Calculated properties

## native oxide of tungsten, modeled as amorphous WO3 with 4.1 OH per nm², MoCl5 adsorbed on a full inhibitor layer of butylphosphonic acid (bound by BuPO3H2 + OH* → PC4H10O3* + H2O; 1.4 per nm²), less one molecule per cell,, 10 Pa gas pressure, 1.46 nm² cell
transition-state theory on rev-vdW-DF2//r2SCAN+rVV10 results
remark: not checked against measurements; one patch of a glass that a learned potential made; with estimated vibrations
lg θeq for molecular adsorption at 400 °C, with no reactions considered: -7.9

## bare W(110), bis(ethylbenzene)molybdenum adsorbed on a full inhibitor layer of 3-hexyne (bound by hexyne → C6H9* + ½ H2; 3.4 per nm²), less one molecule per cell,, 1.48 nm² cell, gas at 10 Pa
transition-state theory on optB88-vdW//r2SCAN+rVV10 results
remark: not checked against measurements; a structure isn't fully relaxed; with estimated vibrations
lg θeq for molecular adsorption at 250 °C, with no reactions considered: -3.1

## clean (111) surface of copper, bis(ethylcyclopentadienyl)ruthenium adsorbed on a full inhibitor layer of CF3COOH (bound by CF3COOH → C2O2F3* + ½ H2; 6.1 per nm²), less one molecule per cell,, 10 Pa gas pressure, 1.48 nm² cell
transition-state theory on optB88-vdW//r2SCAN+rVV10 results
remark: not checked against measurements; the adsorbed precursor is ionized, so this holds only at about one per cell; with estimated vibrations
lg θeq for molecular adsorption at 250 °C, with no reactions considered: -1.8

## clean (0001) surface of ruthenium, MoO2Cl2 adsorbed on a full inhibitor layer of butanethiol (bound by BuSH → C4H9S* + ½ H2; 5.7 per nm²), less one molecule per cell,, 10 Pa gas pressure, 1.57 nm² cell
transition-state theory on r2SCAN+rVV10 results
remark: not checked against measurements; it binds more strongly between the inhibitors; the adsorbed precursor is ionized, so this holds only at about one per cell; with estimated vibrations
lg θeq for molecular adsorption at 400 °C, with no reactions considered: -6.0

## amorphous SiO2 film surface with an areal OH density of 4.1/nm², bis(ethylcyclopentadienyl)ruthenium adsorbed on a full inhibitor layer of tris(dimethylamino)(methyl)silane (bound by SiMe(NMe2)3 + H* → SiC5H15N2* + C2H7N; 1.4 per nm²), less one molecule per cell,, 10 Pa gas pressure, 1.45 nm² cell
transition-state theory on rev-vdW-DF2//r2SCAN+rVV10 results
remark: not checked against measurements; one patch of a glass that a learned potential made; the slab has a lower form; with estimated vibrations
lg θeq for molecular adsorption at 250 °C, with no reactions considered: -4.9

## clean (0001) surface of cobalt, HfCl4 adsorbed on a full inhibitor layer of aniline (bound by aniline → C6H6N* + ½ H2; 2.0 per nm²), less one molecule per cell,, 10 Pa gas pressure, 1.47 nm² cell
transition-state theory on r2SCAN+rVV10 results
remark: not checked against measurements; with estimated vibrations
lg θeq for molecular adsorption at 250 °C, with no reactions considered: 0.0

## a-Si3N4 surface bearing 4.3 NH2 groups and 4.3 NH groups per nm², tetrakis(dimethylamido)hafnium adsorbed on a full inhibitor layer of butanoic acid (bound by nPrCOOH + NH2* → C4H7O2* + NH3; 4.3 per nm²), less one molecule per cell,, 10 Pa gas pressure, 1.16 nm² cell
transition-state theory on optB88-vdW//r2SCAN+rVV10 results
remark: not checked against measurements; one patch of a glass that a learned potential made; the slab has a lower form; with estimated vibrations
lg θeq for molecular adsorption at 250 °C, with no reactions considered: -6.7

## amorphous Al2O3 film surface with an areal OH density of 7.2/nm², MoO2Cl2 adsorbed on a full inhibitor layer of CF3C2H4SH (bound by CF3C2H4SH + OH* → C3H4SF3* + H2O; 2.7 per nm²), 10 Pa gas pressure, 1.11 nm² cell
transition-state theory on r2SCAN+rVV10 results
remark: not checked against measurements; one patch of a glass that a learned potential made; the slab has a lower form; with estimated vibrations
lg θeq for molecular adsorption at 400 °C, with no reactions considered: -4.3

## amorphous TiO2 film surface with an areal OH density of 4.1/nm², tetrakis(dimethylamido)hafnium adsorbed on a full inhibitor layer of (dimethylamino)trimethylsilane (bound by SiMe3(NMe2) + H* → SiC3H9* + C2H7N; 3.4 per nm²), 10 Pa gas pressure, 1.46 nm² cell
transition-state theory on HSE06-D3(BJ)//r2SCAN+rVV10 results
remark: not checked against measurements; one patch of a glass that a learned potential made; with estimated vibrations
lg θeq for molecular adsorption at 250 °C, with no reactions considered: -9.2

## clean (110) surface of molybdenum, tricarbonyl(cycloheptatriene)molybdenum adsorbed on a full inhibitor layer of butanethiol (bound by BuSH → C4H9S* + ½ H2; 5.9 per nm²), less one molecule per cell,, 10 Pa gas pressure, 1.54 nm² cell
transition-state theory on optB88-vdW//r2SCAN+rVV10 results
remark: not checked against measurements; with estimated vibrations
lg θeq for molecular adsorption at 250 °C, with no reactions considered: -6.1

## hydroxylated (-111) surface of monoclinic ZrO2, with 4.5 bridging OH groups per nm², Mo(C6H6)2 adsorbed, 10 Pa gas pressure, 1.33 nm² cell
transition-state theory on rev-vdW-DF2//r2SCAN+rVV10 results
remark: not checked against measurements; a structure isn't fully relaxed
lg θeq for molecular adsorption at 250 °C, with no reactions considered: -6.2

## amorphous HfO2 film surface with an areal OH density of 6.7/nm², benzoic acid adsorbed, 10 Pa gas pressure, 1.19 nm² cell
transition-state theory on r2SCAN+rVV10 results
remark: not checked against measurements; one patch of a glass that a learned potential made
lg θeq for molecular adsorption at 250 °C, with no reactions considered: 0.0

## bare TiN(100), TiCl4 adsorbed on a full inhibitor layer of acetylacetone (enol) (bound by Hacac → C5H7O2* + ½ H2; 3.4 per nm²), less one molecule per cell,, 1.78 nm² cell, gas at 10 Pa
transition-state theory on rev-vdW-DF2//r2SCAN+rVV10 results
remark: not checked against measurements; it binds more strongly between the inhibitors; the adsorbed precursor is ionized, so this holds only at about one per cell; with estimated vibrations
lg θeq for molecular adsorption at 250 °C, with no reactions considered: -5.6

## Ge(100)-(2×1) with H-Ge-Ge-H surface dimers (one H per dimer atom), GeH4 adsorbed, 10 Pa gas pressure, 1.28 nm² cell
transition-state theory on HSE06-D3(BJ)//r2SCAN+rVV10 results
remark: not checked against measurements
lg θeq for molecular adsorption at 250 °C, with no reactions considered: -7.6

## clean (111) surface of rhodium, butanethiol adsorbed, 10 Pa gas pressure, 0.99 nm² cell
transition-state theory on optB88-vdW//r2SCAN+rVV10 results
remark: not checked against measurements; its electronic state is in doubt; r2SCAN+rVV10's magnetism here may be an artefact
lg θeq for molecular adsorption at 250 °C, with no reactions considered: 0.0

## clean (001) surface of C54-TiSi2, acetic acid adsorbed, 10 Pa gas pressure, 1.57 nm² cell
transition-state theory on rev-vdW-DF2//r2SCAN+rVV10 results
remark: not checked against measurements; includes a rearrangement of the surface; the slab has a lower form
lg θeq for molecular adsorption at 250 °C, with no reactions considered: 0.0